Relaxed structures from a DFT study of the reaction C4H11O3Si* + H2O → Si(nBu)(OH)3 + OH* at a full inhibitor layer of butyltrihydroxysilane (bound by Si(nBu)(OH)3 → SiC4H11O3* + ½ H2; 5.4 per nm²) on bare Cu(111)

They can include metastable forms and reference structures, such as a clean host or a free molecule. Learned potentials proposed many of the starting structures, and made any amorphous part.

A slab (C28Cu108H78O22Si7), relaxed in r2SCAN+rVV10 with the first 54 atoms held:
243
Lattice="13.0813 0 0 -6.5407 11.3288 0 0 0 30" pbc="T T F"
Cu 2.907 0 6
Cu 7.267 0 6
Cu 11.628 0 6
Cu 0.727 1.259 6
Cu 5.087 1.259 6
Cu 9.448 1.259 6
Cu -1.454 2.518 6
Cu 2.907 2.518 6
Cu 7.267 2.518 6
Cu 0.727 3.776 6
Cu 5.087 3.776 6
Cu 9.448 3.776 6
Cu -1.454 5.035 6
Cu 2.907 5.035 6
Cu 7.267 5.035 6
Cu -3.634 6.294 6
Cu 0.727 6.294 6
Cu 5.087 6.294 6
Cu -1.454 7.553 6
Cu 2.907 7.553 6
Cu 7.267 7.553 6
Cu -3.634 8.811 6
Cu 0.727 8.811 6
Cu 5.087 8.811 6
Cu -5.814 10.07 6
Cu -1.453 10.07 6
Cu 2.907 10.07 6
Cu 1.454 0 8.056
Cu 5.814 0 8.056
Cu 10.174 0 8.056
Cu -0.727 1.259 8.056
Cu 3.634 1.259 8.056
Cu 7.994 1.259 8.056
Cu 1.454 2.518 8.056
Cu 5.814 2.518 8.056
Cu 10.174 2.518 8.056
Cu -0.727 3.776 8.056
Cu 3.634 3.776 8.056
Cu 7.994 3.776 8.056
Cu -2.907 5.035 8.056
Cu 1.454 5.035 8.056
Cu 5.814 5.035 8.056
Cu -0.727 6.294 8.056
Cu 3.634 6.294 8.056
Cu 7.994 6.294 8.056
Cu -2.907 7.553 8.056
Cu 1.454 7.553 8.056
Cu 5.814 7.553 8.056
Cu -5.087 8.811 8.056
Cu -0.727 8.811 8.056
Cu 3.634 8.811 8.056
Cu -2.907 10.07 8.056
Cu 1.454 10.07 8.056
Cu 5.814 10.07 8.056
Cu 4.334 0.002 10.071
Cu 13.053 0.005 10.128
Cu 6.532 1.249 10.099
Cu 10.908 1.234 10.103
Cu 2.157 1.254 10.142
Cu -0.023 2.49 10.117
Cu 4.353 2.487 10.103
Cu 8.711 2.507 10.071
Cu 10.885 3.744 10.129
Cu 2.203 3.775 10.105
Cu 6.554 3.774 10.089
Cu 0.003 5.015 10.07
Cu 4.343 5.04 10.107
Cu -2.186 6.263 10.098
Cu 6.551 6.286 10.132
Cu -0.017 7.512 10.129
Cu 4.364 7.527 10.106
Cu 8.704 7.517 10.103
Cu -2.18 8.785 10.068
Cu 2.174 8.784 10.13
Cu 6.52 8.78 10.11
Cu 0.004 10.036 10.069
Cu -4.371 10.071 10.068
Cu 4.349 10.051 10.149
Cu 2.157 11.29 10.097
Cu 8.744 5.022 10.15
Cu 2.159 6.287 10.157
Cu 9.435 1.203 12.018
Cu 0.768 3.714 12.042
Cu -3.658 8.83 12.029
Cu -1.5 10.044 12.001
Cu 7.248 10.072 12.048
Cu 5.06 1.258 12.147
Cu 7.221 2.479 12.125
Cu 5.111 3.746 12.059
Cu -1.427 4.946 12.082
Cu 5.157 6.202 12.145
Cu 2.945 7.524 12.141
Cu -1.507 7.561 12.121
Cu 0.706 8.72 12.129
Cu -3.66 11.31 12.14
Cu 0.717 11.301 12.106
Cu 0.731 1.252 12.219
Cu 2.947 2.523 12.169
Cu 11.616 2.469 12.174
Cu 9.433 3.709 12.194
Cu 2.926 5.025 12.191
Cu 7.309 5.041 12.151
Cu 0.704 6.219 12.209
Cu -3.599 6.272 12.204
Cu 7.312 7.591 12.202
Cu 5.11 8.786 12.157
Cu 2.839 10.074 12.177
Cu 5.071 11.285 12.226
O -0.679 11.067 13.567
O 8.258 2.814 13.73
O -0.425 5.435 13.816
O 4.203 8.145 13.806
O -2.48 7.133 13.871
O 11.271 2.621 14.063
O 2.705 5.493 14.078
O 0.144 8.635 14.133
H 7.892 3.58 14.213
O 7.417 7.9 14.151
O -3.61 11.147 14.157
O 0.844 1.317 14.321
O 2.476 10.074 14.254
H 4.859 6.765 14.407
O 4.975 11.281 14.363
O 7.9 5.274 14.526
O 5.507 6.024 14.535
H -3.012 10.396 14.509
O 3.432 2.916 14.632
H -2.35 8.512 14.626
H 2.598 11.002 14.636
H 8.849 1.787 14.678
H 0.899 2.27 14.652
H 4.395 2.946 14.67
H 10.701 3.915 14.689
H 0.422 4.328 14.665
H 0.904 8.199 14.65
H 7.331 9.235 14.748
H 5.802 10.828 14.684
H 8.869 5.184 14.771
Si -1.632 6.036 14.753
H 2.325 6.79 14.81
Si -0.606 9.964 14.764
Si 7 6.581 14.982
Si 3.285 8.813 14.959
Si 1.646 0.129 15.124
Si 11.019 1.383 15.058
O 1.058 3.71 15.137
Si 2.614 4.282 15.129
O -2.685 4.8 15.081
O -2.137 9.398 15.07
O 9.391 1.089 15.185
O 7.174 10.18 15.157
O 2.131 7.67 15.288
H 6.756 1.35 15.486
H -0.032 7.168 16.219
C 0.057 10.697 16.333
C 6.35 0.884 16.391
H 5.27 1.085 16.373
C -1.008 6.704 16.384
H 5.145 9.502 16.38
H 1.131 10.511 16.423
H -0.401 2.339 16.526
H 3.019 1.345 16.632
C 4.082 9.313 16.556
C 11.706 1.877 16.715
H 7.466 3.456 16.694
H 4.193 5.181 16.707
H -1.67 7.513 16.712
H -4.033 7.873 16.704
C 2.193 0.649 16.804
C 3.152 4.845 16.809
C 7.154 6.856 16.811
H 3.658 10.289 16.825
H 9.192 6.139 16.936
H 11.056 2.727 16.977
H 2.578 5.758 17.016
H 6.589 7.751 17.094
H -0.262 4.83 17.202
C 8.616 7.021 17.242
H -0.419 10.196 17.185
H 1.406 1.243 17.279
H 6.686 6.011 17.331
H -3.174 10.206 17.263
H 5.851 3.408 17.406
C 6.884 3.073 17.538
C -0.866 5.688 17.523
H 4.359 7.381 17.502
C 6.969 1.553 17.611
H 12.431 0.076 17.68
H 8.02 1.249 17.679
C 3.92 8.355 17.741
H 3.627 2.991 17.826
H -1.849 5.28 17.787
C -3.896 10.867 17.758
C 11.804 0.944 17.918
H 2.857 8.162 17.929
C 3.022 3.889 17.993
H -4.753 10.235 18.02
H 1.986 3.54 18.081
H 10.817 0.54 18.166
H 7.268 3.54 18.445
H 6.476 1.189 18.52
H 0.784 6.658 18.497
H 4.123 0.745 18.728
C 8.807 7.224 18.743
C -0.226 6.316 18.758
H 5.608 9.186 18.775
H 0.239 2.128 18.874
H -3.228 7.49 18.932
C 3.274 0.116 19.022
H -0.787 7.22 19.029
C 4.571 8.91 19.003
C -0.711 1.651 19.145
H 8.209 8.084 19.068
H 4.485 4.889 19.196
C 3.452 4.536 19.303
H 9.019 5.131 19.258
H 4.069 9.845 19.274
H -1.381 2.472 19.423
H 2.556 0.79 19.502
H 2.844 5.432 19.472
H 7.384 5.752 19.481
C 8.442 6.004 19.577
H -2.079 9.71 19.555
H 0.394 4.467 19.702
C -0.165 5.373 19.95
H 5.102 7.037 19.95
C -2.8 10.391 20.015
H -6.348 11.242 20.075
C 4.549 7.95 20.181
C 12.589 0.726 20.334
H -1.169 5.066 20.254
H 4.016 2.743 20.383
H 3.527 7.659 20.438
H -3.636 9.787 20.375
C 3.352 3.603 20.5
H 2.334 3.219 20.615
H 8.645 6.172 20.637
H 11.651 0.272 20.661
H 0.319 5.838 20.811
H -2.32 10.847 20.883
H 5.002 8.398 21.068
H -0.067 1.262 21.185
H 3.622 4.11 21.428

A molecule (C4H12O3Si), relaxed in r2SCAN+rVV10:
20
C4H12O3Si
Si -0.438 0.985 -1.307
C 0.705 -0.27 2.246
C 1.129 -0.923 0.937
C -0.038 -1.479 0.122
C -1.08 -0.431 -0.298
H 1.573 0.028 2.837
H 0.11 0.627 2.07
H 0.109 -0.958 2.853
H 1.822 -1.744 1.148
H 1.687 -0.199 0.334
H 0.357 -1.959 -0.777
H -0.533 -2.265 0.704
H -1.865 -0.923 -0.885
H -1.592 -0.019 0.578
O -1.661 1.901 -1.919
O 0.5 0.303 -2.461
H 1.042 0.891 -2.989
O 0.461 2.068 -0.467
H -2.326 1.465 -2.453
H 0.035 2.904 -0.273

A slab (C28Cu108H78O22Si7), relaxed in r2SCAN+rVV10 with the first 54 atoms held:
243
Lattice="13.0813 0 0 -6.5407 11.3288 0 0 0 30" pbc="T T F"
Cu 2.907 0 6
Cu 7.267 0 6
Cu 11.628 0 6
Cu 0.727 1.259 6
Cu 5.087 1.259 6
Cu 9.448 1.259 6
Cu -1.454 2.518 6
Cu 2.907 2.518 6
Cu 7.267 2.518 6
Cu 0.727 3.776 6
Cu 5.087 3.776 6
Cu 9.448 3.776 6
Cu -1.454 5.035 6
Cu 2.907 5.035 6
Cu 7.267 5.035 6
Cu -3.634 6.294 6
Cu 0.727 6.294 6
Cu 5.087 6.294 6
Cu -1.454 7.552 6
Cu 2.907 7.552 6
Cu 7.267 7.552 6
Cu -3.634 8.811 6
Cu 0.727 8.811 6
Cu 5.087 8.811 6
Cu -5.814 10.07 6
Cu -1.454 10.07 6
Cu 2.907 10.07 6
Cu 1.454 0 8.056
Cu 5.814 0 8.056
Cu 10.174 0 8.056
Cu -0.727 1.259 8.056
Cu 3.634 1.259 8.056
Cu 7.994 1.259 8.056
Cu 1.454 2.518 8.056
Cu 5.814 2.518 8.056
Cu 10.174 2.518 8.056
Cu -0.727 3.776 8.056
Cu 3.634 3.776 8.056
Cu 7.994 3.776 8.056
Cu -2.907 5.035 8.056
Cu 1.454 5.035 8.056
Cu 5.814 5.035 8.056
Cu -0.727 6.294 8.056
Cu 3.634 6.294 8.056
Cu 7.994 6.294 8.056
Cu -2.907 7.552 8.056
Cu 1.454 7.552 8.056
Cu 5.814 7.552 8.056
Cu -5.087 8.811 8.056
Cu -0.727 8.811 8.056
Cu 3.634 8.811 8.056
Cu -2.907 10.07 8.056
Cu 1.454 10.07 8.056
Cu 5.814 10.07 8.056
Cu 2.156 1.248 10.145
Cu 6.533 1.242 10.119
Cu 10.883 1.229 10.091
Cu -0.02 2.482 10.104
Cu 4.353 2.483 10.101
Cu 8.692 2.508 10.09
Cu 2.208 3.767 10.097
Cu 6.557 3.769 10.106
Cu 10.904 3.755 10.079
Cu 0.012 5.017 10.062
Cu 4.348 5.037 10.107
Cu 8.738 5.032 10.137
Cu -2.182 6.269 10.097
Cu 2.165 6.283 10.146
Cu 6.55 6.281 10.141
Cu -0.013 7.516 10.132
Cu 4.367 7.52 10.106
Cu 8.699 7.523 10.101
Cu -2.177 8.789 10.074
Cu 2.17 8.785 10.129
Cu 6.513 8.776 10.116
Cu 0.007 10.042 10.083
Cu 4.332 10.041 10.148
Cu -4.378 10.072 10.071
Cu -2.21 11.325 10.079
Cu 2.158 11.303 10.129
Cu 6.502 11.327 10.121
Cu 0.768 3.703 12.03
Cu -3.66 8.833 12.026
Cu -1.504 10.056 12.023
Cu 5.047 1.243 12.138
Cu 9.398 1.258 12.072
Cu -1.428 2.478 12.112
Cu 5.097 3.735 12.051
Cu 9.467 3.749 12.098
Cu -1.403 4.951 12.066
Cu 2.942 7.503 12.125
Cu -1.497 7.559 12.132
Cu 0.705 8.716 12.142
Cu 7.231 10.064 12.053
Cu 0.712 1.247 12.207
Cu 2.941 2.504 12.181
Cu 7.234 2.503 12.193
Cu 2.917 5.004 12.178
Cu 7.348 5.004 12.17
Cu 0.713 6.208 12.192
Cu 5.169 6.174 12.156
Cu -3.594 6.282 12.183
Cu 7.309 7.582 12.203
Cu 5.096 8.774 12.168
Cu 2.815 10.086 12.189
Cu -3.678 11.303 12.161
Cu 0.694 11.312 12.154
Cu 5.048 11.285 12.177
O -0.688 11.01 13.646
O 10.46 2.505 13.736
O -2.56 7.069 13.846
O 4.121 8.086 13.773
O -0.518 5.34 13.856
O 2.655 5.404 14.065
O -0.006 8.483 14.109
O 2.307 9.978 14.101
O 7.375 7.819 14.165
O -3.75 11.098 14.187
O 11.291 0.065 14.252
O 0.705 1.309 14.302
O 7.035 2.543 14.264
O 7.766 5.139 14.443
O 5.407 5.986 14.43
H 4.767 6.752 14.352
H 7.286 3.462 14.503
H -3.134 10.357 14.543
O 3.368 2.825 14.606
H 10.405 3.915 14.581
H 0.784 8.06 14.606
H -2.472 8.471 14.618
H 7.719 1.937 14.658
H 0.819 2.251 14.652
H 4.326 2.774 14.719
H 0.38 4.305 14.686
H 8.736 5.079 14.699
Si -1.736 5.974 14.749
H 7.153 9.215 14.714
H 5.522 10.929 14.66
H 2.247 6.707 14.781
Si 3.111 8.79 14.849
Si -0.675 9.842 14.779
H 2.269 11.287 14.765
Si 10.499 1.369 14.912
Si 6.903 6.484 14.927
O 6.947 10.17 15.037
Si 1.464 0.084 15.092
Si 2.576 4.2 15.122
O 10.253 4.76 15.079
O -2.248 9.354 15.05
O 8.952 0.892 15.184
O 1.004 3.668 15.16
O 2.021 7.585 15.237
H 6.251 1.123 16.059
H -0.883 2.528 16.219
H -0.176 7.113 16.23
H 4.978 9.524 16.237
C -1.15 6.641 16.39
C 3.921 9.318 16.439
C 0.013 10.343 16.422
H 1.105 10.336 16.387
C 11.239 2.058 16.465
H 2.768 1.262 16.693
H 10.583 2.894 16.741
H 4.199 4.99 16.74
H -1.823 7.447 16.705
H 3.487 10.283 16.724
C 1.935 0.561 16.81
C 3.13 4.75 16.803
C 7.02 6.662 16.768
H -4.208 7.754 16.801
C 6.085 0.406 16.867
H 9.081 6.014 16.893
H 5.003 0.397 17.047
H 2.628 5.711 16.974
H 6.418 7.524 17.081
H -0.385 4.787 17.233
H 6.56 5.78 17.232
H -0.281 9.585 17.159
H 1.124 1.143 17.262
C 8.462 6.844 17.253
H -3.426 10.128 17.281
H 12.045 0.286 17.437
H 4.226 7.376 17.358
C -1.005 5.639 17.54
H 6.774 3.006 17.623
C 3.823 8.358 17.628
C 11.406 1.143 17.679
H -1.983 5.22 17.802
C -4.192 10.756 17.754
H 7.889 0.794 17.943
H 3.405 2.881 17.858
H 2.772 8.183 17.887
H -5.048 10.095 17.941
H 10.437 0.719 17.963
H 1.802 3.557 18.027
C 2.866 3.824 17.989
C 6.811 0.897 18.114
C 6.487 2.347 18.449
H 0.629 6.636 18.509
H 5.593 9.155 18.548
H -0.134 2.336 18.582
H 5.417 2.484 18.624
C -0.382 6.297 18.768
C 8.6 6.922 18.772
C 4.57 8.892 18.846
H 3.726 0.636 18.865
C 11.991 1.885 18.876
H 6.565 0.248 18.963
H -3.453 7.208 19.019
H -0.949 7.205 19.01
H 11.337 2.727 19.128
H 8.88 4.798 19.099
C -3.654 11.292 19.077
H 7.957 7.726 19.15
H 4.105 9.831 19.164
H 7.014 2.686 19.343
C 3.277 4.448 19.318
H 4.332 4.743 19.259
H 7.216 5.332 19.322
H 2.713 5.376 19.462
C 8.259 5.616 19.477
H 2.12 0.586 19.551
H -2.427 9.578 19.573
H 5.133 6.994 19.723
H 0.224 4.471 19.765
H 12.84 0.148 19.858
C -0.332 5.385 19.984
C 4.616 7.913 20.01
C -3.198 10.202 20.034
C 12.194 0.997 20.094
H -1.34 5.09 20.291
H 3.609 7.636 20.333
H -4.026 9.548 20.313
H 11.242 0.594 20.45
H 3.693 2.627 20.421
C 3.069 3.52 20.506
H 2.03 3.186 20.568
H 8.421 5.691 20.554
H 0.148 5.872 20.835
H -0.43 1.547 20.92
H 5.139 8.336 20.87
H -2.781 10.624 20.951
H 3.318 4.012 21.448
